Computed values

According to MACE-MPA-0 (machine-learned potential), Mn2HfSnO6 (space group R3, No. 146) (remark: without LO-TO splitting) has a highest phonon wavenumber at q = 0 (without LO–TO splitting) of 682 cm^-1.

According to PET-OMat-S (machine-learned potential), Pb2BiPS6 (space group C2/m) (remark: without LO-TO splitting) has a highest phonon wavenumber at q = 0 (without LO–TO splitting) of 309 cm^-1.